PbGeSe<sub>2</sub> (Cm, No. 8) by HISS+SOC (remark: doubtful: it includes the strain energy of another functional's geometry) => excess enthalpy over a mechanical mixture of R-3m GeSe and R-3m PbSe 41.68 meV atom⁻¹